Computed values

PET-OMat-S (machine-learned potential) run on Be2ZnHgS4 (space group Pm, monoclinic) finished: vt (polycrystal) = 2.835 km s⁻¹, θD from elastic constants = 356.2 K
HSEsol run on Sc6BiO12 (space group R-3, rhombohedral), (10-11) surface, 11.9 Å thick film finished: workfunction = 7.10 eV
vdW-DF-C09 run on LaRh2SbAs (space group P4/nmm, tetragonal), (100) surface, 4.4 Å thick film finished: electronic DOS in a window of about ±0.2 eV centered on the Fermi energy = 0.554 states/eV per atom
r2SCAN run on Mg5PtZn4 (space group P4/mmm), neutral Zn vacancy (8-fold site), 40-atom cell, from the pure elements finished: formation enthalpy = 0.41 eV
r2SCAN run on La2Pd6Sn (space group P-3m1), (10-11) surface, 7.7 Å film finished: electronic DOS in a window of about ±0.2 eV centered on the Fermi energy = 0.430 states/eV per atom
vdW-DF3-opt1 run on TiTa (space group P4/nmm, tetragonal) finished: E_f = 0.06 eV per atom
SCAN run on BiTlF6 (space group R-3, rhombohedral), Pb-on-Bi substitution (Pb_Bi), site fraction 1/4 (remark: doubtful: it includes the strain energy of another functional's geometry) finished: substitution energy E_sub = 1.30 eV
OFR2 run on DySe (space group Fm-3m, cubic) finished: magnetic moment = 2.20 μB/atom
HSE06 run on Mg2Pt3Si (space group R-3m, rhombohedral), Pb-on-Mg substitution (Pb_Mg), site fraction 1/8 (remark: doubtful: it includes the strain energy of another functional's geometry) finished: substitution energy E_sub = 2.13 eV
r²SCAN+rVV10+SOC run on Hf2Au2In (space group P4_2/mnm, tetragonal), (101) surface, 10.2 Å thick film finished: workfunction = 4.06 eV
vdW-DF2 run on GeSiC (space group I4_1md, tetragonal) (remark: doubtful: it includes the strain energy of another functional's geometry) finished: E_f = 0.50 eV per atom
HSE06 run on MgZnSe2 (space group Pna21), (110) surface, 10.7 Å film finished: calculated lowest direct band-gap energy E_dir = 2.888 eV
r²SCAN+SOC run on Ti4C2PSe (space group P-6m2) finished: electronic DOS in a window of about ±0.2 eV centered on the Fermi energy = 0.395 states/eV per atom
r²SCAN-L run on Mg2Pd3Zn (space group P4/mmm), (110) surface, 8.4 Å film finished: workfunction = 4.07 eV
r2SCAN run on LaPtAuAl2 (space group P4/nmm, tetragonal), (100) surface, 4.4 Å thick film finished: electronic DOS in a window of about ±0.2 eV centered on the Fermi energy = 0.467 states/eV per atom
PBEsol0 run on Sr2TiSnO6 (space group Fm-3m) finished: calculated E_gap = 5.47 eV
HISS run on BaCuAs (space group I41md), (110) surface, 6.2 Å film finished: calculated lowest direct band-gap energy E_dir = 1.425 eV
HISS run on zircon-type YbVO4, (110) surface, 4.9 Å thick film finished: ionization potential (IP) = 9.44 eV
r2SCAN run on Ag2GeSSe2 (space group Cmc2_1, orthorhombic), (100) surface, 18.2 Å thick film finished: electron affinity = 4.68 eV
PET-MAD-S 1.6+D3(BJ) (machine-learned potential) run on HgI2 (space group I4_1/amd, tetragonal), freestanding sheet, 2-layer finished: cleaving energy = 0.25 J/m2
r2SCAN run on AgZn2AlTe4 (space group I-42m) finished: lattice constant a = 6.231 Å, lattice parameter c = 12.20 Å
r2SCAN run on GaAlBSb3 (space group Imm2, orthorhombic) finished: V/N = 25.3 Å³ per atom
HSE06 run on SrMg2As2 (space group P-3m1), (10-11) surface, 10.1 Å film finished: surface energy γ = 0.52 J/m2
r²SCAN+SOC run on La2PdGa (space group P4/mmm) (remark: doubtful) finished: electronic DOS in a window of about ±0.2 eV centered on the Fermi energy = 0.563 states/eV per atom